Computed values

Task: estimate the LAK result for CaO₄ in C2/c.
Answer: D(E) averaged from about 0.2 eV below to about 0.2 eV above E_F 0.808 states/eV per atom

Task: estimate the PBEsol result for FeBi₂F₈ in C2/m (under biaxial strain of +1% in the (001) plane) (remark: doubtful: the gap is so narrow that the bands may be crossed or inverted).
Answer: calculated electronic band gap 0.08 eV

Task: estimate the HSE06 result for NaAlSiSe₄ in I4̄ (remark: doubtful).
Answer: hole effective mass m_h* harmonically averaged over directions 0.793 mₑ

Q: What does r2SCAN give for InGa₂BAs₄ in P4̄m2?
A: The calculated electronic band gap is 0.47 eV.

Task: estimate the PBEsol result for Zr₅Cu₂Al in I4/mmm.
Answer: calculated electronic band gap 0.00 eV

Task: estimate the HSE06 result for Ir₂HgGa in Fm3̄m.
Answer: D(E) averaged from about 0.2 eV below to about 0.2 eV above E_F 0.234 states/eV per atom and average Fermi velocity 10.11 10⁵ m/s

Task: estimate the r2SCAN+rVV10 result for Mo₄Rh₈Co₃Ru in Cm (remark: doubtful: it includes the strain energy of another functional's geometry).
Answer: E_form -0.16 eV per atom

Q: What does LDA give for TaWMo2Se8 in P-6m2 (-3% biaxial strain in the (0001) plane)?
A: The D(E) averaged from about 0.4 eV below to about 0.4 eV above E_F is 0.238 states/eV per atom.

Q: What does PBEsol give for TiMoTaC₃ in C2/c?
A: The reflectance at 589 nm is 40.82 %, the index of refraction at 589 nm is 2.763, the extinction coefficient k at 589 nm is 2.125, the index of refraction at 193 nm is 1.980 and the extinction coefficient k at 193 nm is 2.386.

Task: estimate the r2SCAN+rVV10 result for Hf3Mn2Ag in P4/mmm (at 5 GPa).
Answer: D(E) averaged from about 0.2 eV below to about 0.2 eV above E_F 0.605 states/eV per atom

Q: What does HSE06 give for TaNb₆WC₄ in P3m1 (at 4 GPa)?
A: The volume is 13.5 Å³/atom.

Q: What does MACE-MPA-0 (machine-learned potential) give for CsK₂AsO₄ in I4̄2m (uniaxial strain ∥ [110]: -0.5%)?
A: The volume is 21.3 Å³/atom.

Q: What does rMS-RPBEl give for Sc₃SnO₂ in P6₃/mmc?
A: The volume is 15.1 Å³/atom.

Task: estimate the HSEsol result for Mg₃HgSe₄ in Pmm2.
Answer: calculated electronic band gap 2.13 eV

Q: What does optPBE-vdW give for W4CuAgGa2 in Pm (+3% biaxial strain in the (001) plane, other dimensions held)?
A: The D(E) averaged from about 0.2 eV below to about 0.2 eV above E_F is 0.443 states/eV per atom.

Q: What does HSE06+D3 give for SiBiSe₃ in R3̄?
A: The volume is 27.9 Å³/atom.

Q: What does PBEsol give for FeRhPtAu₅ in Pmm2?
A: The E_form is 0.10 eV per atom.

Q: What does PBEsol give for Rb₄NaI₅ in Immm?
A: The volume is 45.4 Å³/atom.

Task: estimate the HSE06 result for RbSbSeTe in R3m (in the KSbSeTe lattice) (remark: doubtful).
Answer: hole effective mass m_h* harmonically averaged over directions 0.576 mₑ

Q: What does r2SCAN give for stannite Cu₂CdGeSe₄ in I4̄2m (under biaxial strain of +2% in the (001) plane)?
A: The volume is 23.4 Å³/atom.

Task: estimate the BEEF-vdW result for BaSrHgGe in F4̄3m.
Answer: E_form -0.54 eV per atom

Task: estimate the PBEsol result for Ca₂BiSbO₆ in C2/m.
Answer: avg. NN distance at the Ca site (12 neighbors) 2.926 angstrom

Task: estimate the r2SCAN result for Zr₂VAg in P4/mmm.
Answer: E_form 0.03 eV per atom

Q: What does r2SCAN give for Y₂Co₆Al₃B in P6̄m2 (uniaxial strain ∥ [0001]: -2%) (remark: doubtful)?
A: The DOS spin polarization near E_F is -42.80 %, the E(ε) − E(0) is 3.271 meV/atom and the stress along the uniaxial loading direction (positive for tension) is -3.661 GPa.